Simulation summary

When Na4VO4F [P21, no. 4] is calculated with r2SCAN, the volume is 14.8 Å³/atom.

We ran r2SCAN+rVV10 on Cs2TaOI5 [I4mm] and found that its volume is 41.1 Å³/atom.

When CsAgBr3 [C2221, no. 20] is calculated with r2SCAN, the energy of formation is -1.08 eV/atom.

We ran r2SCAN on Au3In [R-3m, no. 166] and found that its energy of formation is -0.13 eV/atom.

We ran r2SCAN+rVV10 on TiSn2S4 [Pbam, no. 55] and found that its volume is 24.7 Å³/atom.

When KCo2ScSe4 [P-3m1, no. 164] is calculated with r2SCAN+rVV10, the density is 4.58 g/cm³, the energy above competing phases is 66 meV/atom and the cohesive energy is 4.27 eV/atom.

We ran HSE06 on TlPaSe3 [Pm-3m, no. 221] and found that its computed band gap is 1.65 eV.

We ran r2SCAN on LiPd2Zn [Fm-3m, no. 225] (no spin) and found that its volume is 13.4 Å³/atom.